* germanium phosphide, two-dimensional structure, two monolayers in the same orientation, phosphorus above phosphorus: HSE06+D3 unit-cell parameter a 3.614 angstrom, nearest-neighbor distance averaged over all atoms 2.332 angstrom, z_max − z_min of the atomic positions 13.08 angstrom, interlayer separation d (center to center) 8.548 angstrom
* AuTiGeSi (space group P4/nmm, #129): PBEsol reflectivity at 589 nm 62.34 %, n at 193 nm 1.299, 193 nm extinction coefficient 2.507
* Mg2SnGeO6 (space group Amm2), 2 + 2 superlattice: evGW0@r²SCAN reflectivity at 589 nm 8.582 %, n at 589 nm 1.829, 589 nm extinction coefficient 0.000, n at 193 nm 2.077, 193 nm extinction coefficient 0.209
* InCu₂Zr₃ (space group P4/mmm, #123): PET-MAD-S 1.6 (machine-learned potential) formation enthalpy -0.19 eV atom⁻¹
* Cu₂AuNiPt₂Fe₂ (space group P4̄m2, #115), periodic 1/1 multilayer: r²SCAN+rVV10 DOS near E_F (about ±0.4 eV) 0.412 states/eV per atom, spin polarisation in the vicinity of the Fermi level -42.44 %, largest local magnetic moment (spin contribution) 3.325 Bohr magnetons
* Pb₃Se₂I₂ (space group C2/m, #12): r2SCAN effective mass of electrons 0.37 m_e
* InGaP2 (space group P3m1), 3 + 3 superlattice: MACE-MPA-0+D3(BJ) (machine-learned potential) arithmetic mean of the Voigt and Reuss shear moduli 33.30 GPa, Young's modulus (Voigt–Reuss–Hill average) 86.84 GPa, ν (Hill average) 0.304, Vickers hardness (empirical model) 5.028 GPa, polycrystalline longitudinal sound velocity 5.169 km s⁻¹, v_t (polycrystal) 2.744 km s⁻¹
* Mg₂SrBaO₈ (space group C2, #5), periodic 1/1 multilayer: HSE06 cell volume per atom 12.9 Å³ per atom